HSE06 with spin–orbit coupling predicts that the junction between In0.125Ga0.875P0.9375Sb0.0625 and Ge on a (110) GaAs substrate (remark: this method failed a lab check: barrier for electrons) has a conduction band lineup (Ge measured from In0.125Ga0.875P0.9375Sb0.0625) of -0.253 eV.
r2SCAN with HSE06 band edges gives VSb2 on Si(111) (remark: this method failed its lab check) an electron Schottky barrier of 0.57 eV and a hole Schottky barrier of 0.55 eV.
r2SCAN+rVV10 with HSE06 band edges predicts that I-4 Ni3P(110) on P63/mmc Li3P(0001) (remark: this method failed a lab check: a barrier's change between two metals on one substrate) has an electron Schottky barrier of 0.19 eV and a hole Schottky barrier of 1.09 eV.
r2SCAN with HSE06 band edges gives TiSi on Si(111), with segregated Sc (remark: this method failed its lab check) an electron Schottky barrier of 0.44 eV and a hole Schottky barrier of 0.68 eV.
r2SCAN+rVV10 predicts that the Au (111)–NaCl (110) interface has an interfacial distance of 2.88 Å.
DFT-r2SCAN gives the NiSb/GaN (000-1) interface an energy per unit interface area of 1.53 J/m^2.
r2SCAN+rVV10 gives a TbHg (110)/As2Se3 (010) stack (remark: this method failed a lab check: work of separation) a separation work of 1.67 J/m^2.
r2SCAN+rVV10 with HSE06 band edges gives P-6m2 TaN(10-11) on Pnma PbCl2(001) (remark: this method failed a lab check: a barrier's change between two metals on one substrate) a hole Schottky barrier of 3.59 eV.